ZrCo5 (F-43m) by DFT (PBEsol) -> net spin moment 1.1 μ_B/atom
K$_2$AgAuTe$_2$ (P$\bar{6}$m2, No. 187) by optB88-vdW -> frequency of the lowest Γ-point optical mode (negative values denote imaginary frequencies) 27.17 cm-1
Bi$_2$Cl$_2$I$_3$Br (P1, No. 1) by rVV10 (remark: without LO-TO splitting) -> ω$_{max}$(Γ) 193 cm-1
PbMnF$_6$ (R$\bar{3}$, No. 148) by r2SCAN meta-GGA (remark: without LO-TO splitting) -> ω$_{max}$(Γ) 603 cm-1